Simulation summary

Q: What does r2SCAN+rVV10 give for Pt(MeCp)Me3 adsorbed on amorphous Al2O3 with 7.2 OH per nm² (coverage 0.90 per nm², intact) (remark: one small patch, and a learned potential made the glass; the surface is metastable, as it has a lower form)?
A: The deformation energy of the surface is 0.02 eV, the deformation energy of the adsorbate is 0.02 eV, the interaction energy of the deformed adsorbate and surface is -0.97 eV and the nonlocal dispersion term of the adsorption energy is -0.53 eV.

Task: estimate the r2SCAN result for O vacancy in a-InGaZnO4 (mean over O sites bonded to 1 In + 1 Ga + 1 Zn) (remark: a learned potential made the glass; not checked against measurements).
Answer: energy relative to the average O site (charge +2) 0.02 eV

Task: estimate the TASK on r2SCAN geometries result for Sb-doped 3C-SiC (F-43m, 4.5×10²⁰ cm⁻³, 0.926% of Si sites substituted) (periodic array of neutral dopants, at the undoped r2SCAN lattice, no spin-orbit coupling) (remark: not checked against measurements).
Answer: Fermi level above the conduction band edge (undoped host with as many electrons in rigid bands) 0.324 eV and density of states at the Fermi level (undoped host with as many electrons in rigid bands) 2.2e+21 per eV per cm³

Task: estimate the r2SCAN+rVV10 result for antipolar orthorhombic (Pbca) Hf0.5Zr0.5O2 with La on 12.5% of the cation sites and Nb on 12.5% of the cation sites (stress-free, one quasi-random Hf12Zr12La4Nb4O64 cell).
Answer: effective coordination number of La 6.8, mean bond length of La 2.370 Å, effective coordination number of Hf 6.7, mean bond length of Hf 2.143 Å, effective coordination number of Zr 6.7 and mean bond length of Zr 2.154 Å

Task: estimate the rev-vdW-DF2 result for the reaction Rh(acac)(CO)2* → Rh(CH3C(O)CHC(CH2)O)(CO)2* + H* on Rh(111) precovered with 1.3 acac per nm² (1.57 nm² cell, acac: acetylacetonate) (remark: this method missed its lab check on clean surfaces' barriers).
Answer: activation barrier from the adsorbed reactant 0.48 eV, energy of the transition state relative to the gas-phase reactant -2.73 eV and energy of the transition state less that on the clean surface, both relative to the gas 0.20 eV

Task: estimate the r2SCAN result for an O atom (bonded to 1 Ga and 3 Zn; to 1 Ga and 2 Zn without the defect; 3.05 Å from the defect) at interstitial H (charge -1; as H on metal; nearest metals Zn at 1.6 Å, Zn at 1.7 Å, Zn at 2.9 Å, Ga at 3.0 Å and Zn at 3.2 Å) in amorphous gallium-zinc oxide (1:2 Ga:Zn) (remark: not checked against measurements; a learned potential made the glass; usually not the lowest form at this charge; without the cell's charged background, about 0.2 eV higher per unit of positive charge; with the core hole its sign may differ).
Answer: initial-state O 1s binding-energy shift (relative to its element's mean in the defect-free film) 0.05 eV and initial-state O 1s binding-energy shift (relative to the same atom without the defect) 0.18 eV

Task: estimate the optB88-vdW//rev-vdW-DF2 result for SiI3CH2CHCH2* → SiI2CH2CHCH2* + I* on Co/Si-terminated CoSi(100) (remark: not checked against measurements; a pose with a barely broken bond is lower).
Answer: reaction energy (each species adsorbed separately) -1.46 eV

Task: estimate the rev-vdW-DF2 result for dissociation of adsorbed MoF3 into MoF2* and F* on Si-terminated Mo5Si3(110) (remark: this method missed its lab check).
Answer: activation barrier from the adsorbed reactant 0.21 eV

Task: estimate the r2SCAN + SOC + Boltzmann transport with a constant mean free path result for LuNiGa4 (Cmcm, No. 63) (r2SCAN structure, axes a < c < b) (remark: the same calculation in r2SCAN missed its lab check; so anisotropic that a polycrystal's value can lie far from the mean).
Answer: apparent carrier density from the size of the mean Hall coefficient at 295 K 2.71 ×10²² cm⁻³ and Hall mobility at 295 K per nm of mean free path 1.45 cm²/(V s)

Task: estimate the binary-encounter-Bethe (BEB) theory on Hartree-Fock orbitals with an ωB97M-V threshold result for gaseous Zr(SH)4 (name: tetrakis(sulfanyl)zirconium) (remark: not checked against measurements; Hartree-Fock's electronic state may differ from DFT's).
Answer: electron-impact ionization rate coefficient (Maxwellian electrons, kT = 2 eV) 6.3e-16 m³/s, electron-impact ionization rate coefficient (Maxwellian electrons, kT = 3 eV) 5.1e-15 m³/s, electron-impact ionization rate coefficient (Maxwellian electrons, kT = 5 eV) 3.2e-14 m³/s and electron-impact ionization rate coefficient (Maxwellian electrons, kT = 10 eV) 1.5e-13 m³/s

Task: estimate the rev-vdW-DF2 on r2SCAN+rVV10 geometries result for single W atom on freestanding pristine monolayer 1H-WS2 (remark: the same calculation in r2SCAN+rVV10 missed its lab check).
Answer: energy relative to the free atom (at the transition state for passing through) 0.14 eV

Task: estimate the harmonic transition-state theory on rev-vdW-DF2 result for the elementary step CHOH* + * → CH* + OH* on Ir(111) (remark: this method missed its lab check on barriers).
Answer: log10 of the forward rate constant in s⁻¹ (200 °C) 6.5, log10 of the forward rate constant in s⁻¹ (300 °C) 7.5, log10 of the forward rate constant in s⁻¹ (400 °C) 8.2 and log10 of the backward rate constant in s⁻¹ (300 °C, per site at unit coverages) 5.0

Task: estimate the transition-state theory on rev-vdW-DF2//r2SCAN+rVV10 (no better than guessing on published processes) result for the initial uptake of tetrakis(tert-butoxo)hafnium after the inhibitor (dimethylamino)trimethylsilane (100 Pa; a full layer wherever it stays) on pair of bare Cu(111) and, as its reference, amorphous SiO2 with 4.1 OH/nm² (precursor at 10 Pa) (remark: this method missed its lab check on sticking probabilities; first steps on ideal surfaces, not a film's selectivity; one patch of a glass that a learned potential made; the limits are for a further step that takes 1 s or no time; the slab has a lower form; this approach missed its lab check on selectivity; uptake on SiO2 is rough).
Answer: lower limit of log10 of the uptake rate on Cu(111) over that on SiO2 (250 °C) 22.2 and upper limit of log10 of the uptake rate on Cu(111) over that on SiO2 (250 °C) 25.1

Task: estimate the DD-r2SCAN result for a defect pair of a Zr vacancy and H at an interstitial site in ordered Hf0.5Zr0.5O2 (Pc, No. 7) (an ordered alloy, in its lowest form at each charge) (remark: not checked against measurements).
Answer: relaxation volume (charge -3, Fermi level at the valence band top) 6.7 Å³, relaxation volume (charge -3, Fermi level at the conduction band bottom) 0.3 Å³, slope of the formation energy with tensile biaxial strain in the (001) plane (charge -3, Fermi level at the valence band top) -59 meV/% and slope of the formation energy with tensile strain under uniaxial stress along [100] (charge -3, Fermi level at the valence band top) 32 meV/%

Q: What does HSE06-D3(BJ)//r2SCAN+rVV10 give for the reaction H(g) + CH3* → CH4(g) (abstraction by a radical) at a surface C atom at a step's edge on otherwise H-covered 4H-SiC(0001) with bilayer steps (a neighbouring C bears H, 2.62 nm² cell) (remark: not checked against measurements)?
A: The reaction energy (from the separated reactants to the separated products) is -1.22 eV.

Task: estimate the r2SCAN+rVV10 on rescaled rev-vdW-DF2 geometries result for substitutional Ta at a top-layer Si site of the Si-terminated NiSi2(111) surface (Ta relaxes off the site) (remark: the same calculation in rev-vdW-DF2 missed its lab check on pure metals).
Answer: substitution energy (Ta taken from solid Ta, Si returned to solid Si) 1.10 eV and segregation energy (from the like site 4.6 Å deep, negative if this site is favored) 0.10 eV

Task: estimate the r2SCAN+rVV10 result for a single Co adatom on one layer of pseudomorphic Co on Cu(111) (remark: not checked against measurements; the added element's arrangement is assumed).
Answer: hopping diffusion barrier in the easiest direction 0.081 eV

Task: estimate the rev-vdW-DF2//r2SCAN+rVV10 result for the reaction Mo(MeCp)(CO)2(NO) → O* + C8H7MoNO2* (Mo(MeCp)(CO)2(NO) = dicarbonyl(methylcyclopentadienyl)(nitrosyl)molybdenum) at a full inhibitor layer of acetylacetone (enol) (bound by Hacac → C5H7O2* + ½ H2; 3.4 per nm²) on TiN(100) (clean surface) (1.78 nm² cell) (remark: not checked against measurements; a product has no bond to the surface, and might desorb; its electronic state is in doubt).
Answer: reaction energy (from the separated reactants to the adsorbed products) -0.77 eV

Task: estimate the B2GP-PLYP-D3(BJ)//ωB97X-D3(BJ) result for the gas-phase dissociation SiH2(iBu) → SiH(iBu) + H (remark: not checked against measurements).
Answer: bond dissociation energy at 0 K 2.87 eV

Task: estimate the HSE06 on r2SCAN geometries result for a Ga atom (bonded to 4 O at 1.82 to 1.87 Å) (the lower in coupling of 2 such) in non-crystalline In–Ga–Zn oxide with [In]:[Ga]:[Zn] = 1:2:1 (defect-free, quenched sample 3) (remark: such values missed their lab check; a learned potential made the glass).
Answer: quadrupole coupling C_Q of ⁷¹Ga -10.8 MHz

Q: What does optB88-vdW//rev-vdW-DF2 give for the reaction Zr(CH3)(Cp)* → Zr(Cp)* + CH3* on Si-terminated ZrSi2(021) (axes c < a < b) (remark: this method puts whole depositions too far uphill)?
A: The reaction energy (each species adsorbed separately) is -1.11 eV.

Task: estimate the PBEsol result for Hf0.5Zr0.5O2 in space group Pca2₁ (No. 29) ((001) film at +1% biaxial strain, one quasi-random Hf16Zr16O64 cell, uniform polarization reversal through the tetragonal structure) (remark: not checked against measurements).
Answer: switching barrier 61.6 meV per formula unit and spontaneous polarization (half the charge switched along c) 51.0 μC/cm²

Task: estimate the RPBE on r2SCAN+rVV10 geometries result for one cadmium atom on a suspended hexagonal BN single layer containing a double vacancy (remark: not checked against measurements; leaving the opening costs more).
Answer: barrier to pass through the sheet from where it lands 0.07 eV

Q: What does transition-state theory on HSE06-D3(BJ)//r2SCAN+rVV10 give for the reaction Mo(CO)6 → Mo(CO)5* + CO on β-Si3N4(0001) surface terminated with 6.0 OH nm⁻² and 6.0 NH nm⁻² (1.50 nm² cell, gas at 10 Pa) (remark: r2SCAN+rVV10 missed its lab check on sticking probabilities; the slab has a lower form)?
A: The Arrhenius activation energy of the reaction from the adsorbed state (250 °C) is 1.47 eV, the log10 of the rate constant of the reaction from the adsorbed state in s⁻¹ (250 °C) is -1.0, the log10 of the reverse rate constant in s⁻¹ (250 °C) is 8.0 and the log10 of the reaction probability per collision (250 °C) is -12.8.

Q: What does PBEsol give for the band of the antisymmetric Si-O stretch of O bonded to C and Si (mixed with the skeletal bend at Si bonded to C and three O; one mode per cell) at the reacting site after the step O-H* + SiPh(OMe)3 → O-SiPh(OMe)2* + MeOH on α-cristobalite SiO2(101) surface with 4.9 single silanol groups per nm² (1.6 nm² cell) (remark: not checked against measurements; the product may have lower forms)?
A: The infrared intensity (per cell, field normal to the surface) is 5.5 km/mol.

Task: estimate the HSE06 result for an Y atom occupying a Hf lattice site in monoclinic hafnium oxide (P21/c, No. 14) (charge 0, spin 1/2, about C1 symmetry, nucleus: Hf with 7 O at 2.04 to 2.22 Å, 2.14 Å from the atom with the most spin, mean of 2 alike) (remark: a lower, rearranged state exists; the isotropic part lacks core polarization).
Answer: principal ¹⁷⁷Hf hyperfine value (smallest in size) -16.3 MHz, principal ¹⁷⁷Hf hyperfine value (middle in size) -17.5 MHz and principal ¹⁷⁷Hf hyperfine value (largest in size) -19.1 MHz

Q: What does r2SCAN give for C solute atom at an Al lattice site near the I2 SF on (0001) of aluminum nitride (P63mc, No. 186) (charge +1)?
A: The Bader charge of C (on the site nearest the fault plane) is 0.97 e, the distance from C to its nearest atom (on the site nearest the fault plane) is 1.585 Å, the Bader charge of C (far from the fault) is 1.00 e and the distance from C to its nearest atom (far from the fault) is 1.56 Å.

Task: estimate the r2SCAN+rVV10//rev-vdW-DF2 result for the elementary step SiH3OH* + * → SiH3* + OH* on Ru(10-15) (remark: the same calculation in rev-vdW-DF2 missed its lab check; it probably has a faster way to split; only an estimate, as no saddle converged; a reactant or product has no intact minimum).
Answer: energy of the transition state relative to the gas-phase reactant -2.02 eV

Q: What does r2SCAN ΔSCF give for an O atom (neighbours Zn at 1.97 Å (which has 4 O), Zn at 2.03 Å (5 O), In at 2.21 Å (6 O), In at 2.22 Å (6 O); 3.74 Å from the defect) at an O vacancy (charge +2; the missing O was bonded to 3 In; nearest metals In at 2.1 Å, In at 2.3 Å, In at 2.9 Å, Zn at 2.9 Å and Zn at 3.1 Å) in amorphous indium-zinc oxide (1:5 In:Zn) (remark: not checked against measurements; a learned potential made the glass; includes a lasting rearrangement of the glass; without the cell's charged background, about 0.2 eV higher per unit of positive charge)?
A: The core-level O 1s binding-energy shift (relative to its element's mean in the defect-free film) is -0.67 eV.

Q: What does optB88-vdW//rev-vdW-DF2 give for cyclic CH2CH2CH2CH2CH2 adsorbed on the Si-terminated TiSi(210) surface (lattice parameters b < c < a) (remark: the same calculation in rev-vdW-DF2 missed its lab check)?
A: The adsorption energy (negative if bound) is -0.63 eV and the formation energy (against CH4(g) and H2(g)) is 2.85 eV.

Task: estimate the PBE0-D3(BJ) result for the gas-phase reaction [WCl5]2 → 2 WCl5 (remark: not checked against measurements; a ground state's spin is unsure; spin-orbit coupling is treated only roughly).
Answer: dissociation enthalpy at 298 K 72.0 kJ/mol and reaction entropy at 298 K and 1 bar 199 J/(mol K)

Task: estimate the r2SCAN+rVV10 result for HfO2 in the monoclinic P21/c structure, Sn content 3.12% of cation sites, uncompensated oxygen-vacancy content 1.56% of oxygen sites (stress-free, one quasi-random Hf31SnO63 cell) (remark: not checked against measurements).
Answer: shortest edge of the pseudocubic cell 5.076 Å, middle edge of the pseudocubic cell 5.190 Å and longest edge of the pseudocubic cell 5.255 Å